Simulation summary

As1 B1 In1 Sb1 [P3m1, trigonal] by DFT-PBEsol → D_calc 6.323 g/cm³, average nearest-neighbor distance 2.286 angstrom, unit-cell parameter a 3.297 angstrom, c lattice constant 8.991 angstrom, first-shell ⟨d⟩ at the Sb site 2.299 angstrom
Hf1 O8 Ti3 [Cm, monoclinic], -3.6% isotropic strain within the (001) plane by DFT-PBEsol (remark: doubtful) → harmonic mean of the directional hole effective masses 3.485 mₑ, strain energy Es 36.16 meV atom⁻¹
Al1 As1 B1 Sb1 [Pmm2, orthorhombic] by DFT-PBE → G_Hill 47.98 GPa, VRH Young's modulus 118.5 GPa
wurtzite SiC, +1% isotropic strain within the (0001) plane by DFT-PBEsol → total (electronic + ionic) dielectric constant 10.7; vs observed: unstrained SiC (cubic): static permittivity 9.72 (298 K, from infrared)